| Formula | Space group | Case | Theory | Mean nearest neighbour distances (Zn–Se) [Å] | Mean nearest neighbour distances (Zn–S) [Å] |
|---|---|---|---|---|---|
| ZnSe0.491S0.509 | F-43m | random alloy | DFT-r2SCAN | 2.44 | 2.35 |